{"compound": "OH-covered amorphous SiO2 (4.1 nm⁻²)", "system": "etch step (*O)2SiF2 + HF(g) + HF(g) → (*O)SiF3 + *OH + HF(g) (HF breaking the Si-O back bond, with a second HF as the proton's relay; once the site has reacted with 1 HF), Si site with initial d(Si–F) = 1.57, 1.58 Å and d(Si–O) = 1.59, 1.61 Å, 1.45 nm² supercell", "method": "transition-state theory on ωB97M-V//r2SCAN+rVV10 with a CCSD(T) cluster correction", "remark": "r2SCAN+rVV10 missed its lab check on barriers; one patch of a glass that a learned potential made; one site of one small amorphous model; the surface is metastable, as it has a lower form", "log10 k_ads→TS (s⁻¹) at 25 °C, adsorbed state as reactant": -12.2, "log10 k_ads→TS (s⁻¹) at 250 °C, adsorbed state as reactant": -2.2, "log10 k_ads→TS (s⁻¹) at 600 °C, adsorbed state as reactant": 3.0}
{"compound": "Mo(110) with 0.9×10¹⁴ F/cm² on its terrace", "system": "etch step *MoF3 + *F → MoF4(g) (the Mo is an adatom, and takes F from the terrace), periodic surface cell, 1.12 nm² in area", "method": "transition-state theory on rev-vdW-DF2//r2SCAN+rVV10", "remark": "not checked against measurements; a structure isn't fully relaxed; the path was followed in a higher electronic state; the products lie above the transition state", "base-10 logarithm of the rate constant over the barrier, in s⁻¹, at 25 °C": 5.4, "base-10 logarithm of the rate constant over the barrier, in s⁻¹, at 250 °C": 8.5, "base-10 logarithm of the rate constant over the barrier, in s⁻¹, at 600 °C": 10.2}